## C₁₆H₁₁ClOSe (P-1)
r2SCAN+rVV10 results
gap slope with pressure: -88.3 meV/GPa
calculated gap slope with log volume: 1.00 eV
calculated least direct gap slope with log volume: 0.58 eV
hydrostatic bulk modulus: 11.4 GPa

## RbCaLaBr₆ (P-31c)
r2SCAN+rVV10 shifted to the HSE06 gap results
refractive index at long wavelengths: 1.69
electronic permittivity: 2.86
refractive index at 589 nm: 1.72
birefringence at long wavelengths: 0.014
birefringence at 589 nm: 0.016
Abbe number: 36

## CaIrAs (Cmcm), 193Ir Mössbauer spectrum
DFT (r2SCAN) results
isomer shift against Ir metal (Ir): -0.51 mm/s

## FeSb₂F₈ (P-1)
r2SCAN+U+rVV10 results
largest spin moment within a sphere: 3.45 μB